First-principles data

PET-OMAD-S (machine-learned potential) run on Pb2Bi2S5 in P3m1, P3m1 order with 36% unlike pairs (remark: doubtful: it includes the strain energy of another functional's geometry) finished: ΔE relative to the P-3m1 ordered structure (29% unlike pairs) = 19.16 meV atom⁻¹
rMS-RPBEl run on Sn2In2Te5 (tin indium telluride) in P3m1, no. 156, P3m1 order with 36% unlike pairs (remark: doubtful: it includes the strain energy of another functional's geometry) finished: ΔE relative to the P-3m1 ordered structure (29% unlike pairs) = -0.945 meV atom⁻¹